Simulation summary

- Cd(HSO4)2 in P21/c: r2SCAN+rVV10 conduction-band effective mass at 11° from the a axis 0.54 mₑ, electron effective mass at 11° from c* 0.67 mₑ, electron effective mass along [010] 0.74 mₑ
- trigonal ZrPd2O6 in P-31m: r2SCAN meta-GGA effective mass of electrons in the (001) plane 1.3 mₑ, me*[001] 0.77 mₑ
- trigonal Au3CsSe2 in P-3m1: r2SCAN+rVV10 effective mass of electrons in the (001) plane 0.35 mₑ, me*[001] 0.33 mₑ
- monoclinic C6H9Cl3O in P21/c: r2SCAN+rVV10 electron effective mass along [010] 4.2 mₑ, conduction-band effective mass at 3° from the a axis 18 mₑ, electron effective mass at 3° from c* 47 mₑ